{"compound": "La4ZnAl2", "space_group": "R-3m, rhombohedral", "method": "rev-vdW-DF2", "density of states within about 0.2 eV of the Fermi level [states/eV per atom]": 1.015}
{"compound": "In6AlAs2Sb5", "space_group": "Cm, monoclinic", "method": "r²SCAN", "lattice constant a [Å]": 7.814, "lattice constant b [Å]": 4.512, "lattice constant c [Å]": 25.87}
{"compound": "GaTaO4", "space_group": "C2/m", "system": "(100) surface, 18.0 Å film", "method": "HSE03", "electron affinity [eV]": 2.5}
{"compound": "LaNiCuSi2", "space_group": "P4/nmm, tetragonal", "system": "(100) slab, 8.2 Å film", "method": "GGA-PBEsol", "surface energy [J/m2]": 1.6}
{"compound": "Sc2VAlO6", "space_group": "R3, rhombohedral", "system": "Zr dopant on a vanadium site (Zr_V), 1 in 4", "method": "r2SCAN+rVV10", "net spin moment of the cell [μB]": 7, "largest spin moment on one atom [μB]": 1.788}
{"compound": "PdAgO2", "space_group": "C2/m, monoclinic", "system": "neutral Ag antisite on the Pd site (AgPd) (6-fold site), 24-atom cell, from the pure elements", "method": "optB88-vdW", "remark": "doubtful: it includes the strain energy of another functional's geometry", "defect formation energy [eV]": 2.2}
{"compound": "BaAuIn3", "space_group": "I4mm, tetragonal", "system": "neutral Ba antisite on the In site (BaIn) (4-fold site), 25-atom cell", "method": "GGA-PBEsol", "density of states within about 0.4 eV of the Fermi level [states/eV per atom]": 0.421}
{"compound": "Co2P2O7", "space_group": "P21/c, monoclinic", "system": "(010) slab, 14.5 Å film", "method": "r²SCAN", "remark": "not the ground state", "electron affinity [eV]": 4.7}
{"compound": "PtNiAl3", "space_group": "P3m1, trigonal", "system": "neutral Al vacancy (VAl) (site 6 of 9), 45-atom cell", "method": "HSE06", "density of states within about 0.4 eV of the Fermi level [states/eV per atom]": 0.224}
{"compound": "Cr2Rh3", "space_group": "I4/mmm", "system": "(001) surface, 9.1 Å film", "method": "r²SCAN", "mean distance to the nearest neighbour [Å]": 2.523, "distance between the film's outermost nuclei [Å]": 6.961, "shortest distance between two atoms [Å]": 2.500}
{"compound": "Hf2NbCN2", "space_group": "I4mm, tetragonal", "system": "(100) slab, 9.5 Å film", "method": "rev-vdW-DF2", "remark": "doubtful: it includes the strain energy of another functional's geometry", "surface energy [J/m2]": 3.2}
{"compound": "Cs2HgF6", "space_group": "Fm-3m, cubic", "method": "HSE06", "computed band gap [eV]": 0.0}
{"compound": "Ni2Al5", "space_group": "C2/c, monoclinic", "system": "(001) slab, 16.5 Å film", "method": "TASK", "work function [eV]": 4.3}
{"compound": "Ba4SbTe2Br", "space_group": "I4/mmm, tetragonal", "system": "(100) slab, 10.3 Å film", "method": "SCAN", "electron affinity [eV]": 2.3}
{"compound": "LaNi2SnP", "space_group": "P4/nmm, tetragonal", "system": "(100) slab, 10.6 Å film", "method": "vdW-DF-cx", "remark": "doubtful: it includes the strain energy of another functional's geometry", "surface energy [J/m2]": 1.5}
{"compound": "Pt2Te3", "space_group": "R-3c, rhombohedral", "system": "neutral Pt vacancy (VPt), 30-atom cell, Te-rich", "method": "BEEF-vdW", "remark": "doubtful: it includes the strain energy of another functional's geometry", "defect formation energy [eV]": -0.2}
{"compound": "AgZnPS3O", "space_group": "P1", "method": "SevenNet-l3i5 (machine-learned potential)", "transverse speed of sound in a polycrystal [km/s]": 1.865, "elastic Debye temperature [K]": 223.5}
{"compound": "YZr4O9", "space_group": "P1, triclinic", "system": "S dopant on an O site (SO) (site 4 of 9), 11.1% S", "method": "optB86b-vdW", "density of states within about 0.4 eV of the Fermi level [states/eV per atom]": 0.270}
{"compound": "ordered W0.2Mo0.8S0.8Se1.2", "system": "As dopant on a S site (AsS) (site 4 of 4) in a sheet, 25% As", "method": "HISS", "remark": "doubtful: the k-mesh, or the interpolation on it, may be too coarse", "computed gap between filled and empty levels [eV]": 0.000}
{"compound": "In3Al2P5", "space_group": "C2/m", "system": "(110) surface, 14.1 Å film", "method": "GGA-PBEsol", "surface energy [J/m2]": 0.8}
{"compound": "LaCoBC", "space_group": "P4/nmm, tetragonal", "method": "PET-OMat-S (machine-learned potential)", "energy of formation [eV/atom]": -0.2}
{"compound": "kesterite-type Cu2ZnGeTe4", "system": "S dopant on a Te site (STe), 1 in 16", "method": "HSE06", "computed gap between filled and empty levels [eV]": 0.598}
{"compound": "BaLaAl2Ge2", "space_group": "P-3m1", "system": "Ni substituting for Al, 1 in 8", "method": "GGA-PBEsol", "remark": "doubtful", "substitution energy [eV]": -0.3}
{"compound": "Ru3CuAl4", "space_group": "P4/mmm, tetragonal", "system": "Zn dopant on an Al site (ZnAl), 12.5% Zn", "method": "HSE06", "density of states within about 0.4 eV of the Fermi level [states/eV per atom]": 0.316}